Computed values

Crystal	Symmetry	Method	Work function [eV]
(001)-oriented Zr$_{4}$CuP surface	P4/mcc, no. 124	r²SCAN	4.11
(101)-oriented MnP-type FeAs surface	Pnma, no. 62	r²SCAN	4.92